Calculated properties

We ran r2SCAN, harmonic on Ti$_{2}$Sc$_{2}$O$_{7}$ [No. 12] and found that its min. optical phonon freq. at Γ (DFT-r2SCAN, neg. if imag.) is 104 cm-1, its r2SCAN wavenumber of the highest optical mode at Γ excluding the non-analytical term is 886 cm-1, its lowest r2SCAN vibrational frequency among modes that double the unit cell (negative for an imaginary mode) is 75 cm-1, its largest imaginary phonon frequency (r2SCAN, given as negative, 0 if none) is 0 cm-1, its highest lattice vibrational frequency from the r2SCAN meta-GGA is 996 cm-1 and its mean phonon wavenumber at the r²SCAN level is 387 cm-1.
When Sc$_{3}$SiSe$_{2}$ [No. 12] is calculated with r2SCAN, the mass per unit volume is 4.32 g/cm^3, the energy relative to competing phases is -3 meV per atom, the atomization energy per atom is 5.17 eV per atom and the N(E$_{F}$) is 0.33 per eV per atom.
We ran r2SCAN on ordered Sc$_{2}$Se$_{0.5}$S$_{2.5}$ [No. 12] and found that its mass per unit volume is 3.14 g/cm^3, its energy relative to competing phases is 95 meV per atom and its atomization energy per atom is 5.41 eV per atom.
When Sc6TeSe2 [P21/c] is calculated with r2SCAN, the cell volume per atom is 22.9 Å^3/atom.
When ordered Mg$_{0.5}$Zn$_{0.5}$S [No. 115] is calculated with r2SCAN, the r2SCAN-BTE κ$_{l}$ ∥ a at 300 K is 18.96 W m-1 K-1, the component of the lattice thermal conductivity tensor along b at 300 K (DFT-r2SCAN, BTE) is 18.96 W m-1 K-1, the c-axis κ$_{lat}$ at 300 K from first-principles Boltzmann transport (r²SCAN) is 15.10 W m-1 K-1, the cutoff MFP giving half of the total lattice thermal conductivity at 300 K by the BTE with the r2SCAN meta-GGA is 99.4 nm, the direction-averaged phonon thermal conductivity of the isotopically pure crystal at 300 K from the Boltzmann transport equation with r2SCAN is 18.61 W m-1 K-1 and the four-phonon contribution to the total scattering rate of heat-carrying phonons at 300 K (r2SCAN) is 9.3 %.
When SmTh3N4 [Pm-3m] is calculated with r2SCAN, the mass per unit volume is 11.03 g/cm^3, the energy relative to competing phases is 4 meV per atom and the N(E$_{F}$) is 0.34 per eV per atom.
We ran r2SCAN on AlGa$_{2}$Te$_{3}$ [No. 12] and found that its mass per unit volume is 4.66 g/cm^3, its energy relative to competing phases is -1 meV per atom and its atomization energy per atom is 3.14 eV per atom.
When BaSbO$_{2}$Cl [No. 63] is calculated with r2SCAN, the calculated E$_{g}$^dir is 3.35 eV.
We ran r2SCAN, intrinsic part, bands filled at 300 K on Ti$_{5}$N$_{2}$ [No. 15] and found that its unconventional spin Hall conductivity (r²SCAN, spin polarisation along the spin flow) is 24 ħ/e S/cm and its intrinsic spin Hall conductivity calculated with r²SCAN is -43 ħ/e S/cm.
When HoLi$_{3}$Sb$_{2}$ [No. 164] is calculated with optB86b-vdW, the mass per unit volume is 5.73 g/cm^3, the energy relative to competing phases is -17 meV per atom and the N(E$_{F}$) is 0.05 per eV per atom.
When Sr3Al2O6 [I4/mmm] (element: O) is calculated with r2SCAN, the average O 1s screening shift is 2.07 eV.
When V8O [I4/mmm] is calculated with r2SCAN, the formation energy is -0.54 eV per atom.
When spinel manganese ferrite [No. 227] (temperature: 300) is calculated with Boltzmann equation in the hybrid HSE06 (remark: without scattering by spins), the average lattice thermal conductivity at 300 K from the Boltzmann transport equation (HSE06) is 14.86 W m-1 K-1, the smallest principal value of the HSE06 BTE lattice thermal conductivity tensor at 300 K is 14.86 W m-1 K-1 and the ratio of maximum to minimum directional lattice thermal conductivity at 300 K from the Boltzmann transport equation with HSE06 is 1.00.
We ran phonons at Γ and the response to a field (r2SCAN) on ordered InAs$_{0.25}$P$_{0.75}$ [No. 38] and found that its ε$_{s}$ (AMSET input) is 13.4 and its polar phonon effective energy ħω_eff is 38 meV.
When lanthanum stannate pyrochlore is calculated with HSE06, the phonon thermal conductivity along a at 300 K from the BTE with HSE06 force constants is 6.54 W m-1 K-1, the lattice thermal conductivity along the b axis at 300 K from the Boltzmann transport equation with HSE06 is 6.54 W m-1 K-1, the phonon thermal conductivity along c at 300 K from Boltzmann transport calculations with the HSE06 hybrid functional is 6.54 W m-1 K-1, the Λ$_{50}$ at 300 K (phonon BTE, HSE06) is 113.3 nm, the HSE06-BTE average κ$_{lat}$ at 300 K with no isotope scattering is 6.58 W m-1 K-1 and the four-phonon scattering fraction for heat-carrying phonons at 300 K (BTE, HSE06) is 5.9 %.
When Ca2Co3O8 [P-1] is calculated with r2SCAN+U (remark: the magnetic order is undecided), the largest local moment is 0.91 Bohr magnetons, the magnetization is 0.08 T and the energy change from FM to the most stable non-FM ordering is -4 meV per magnetic atom.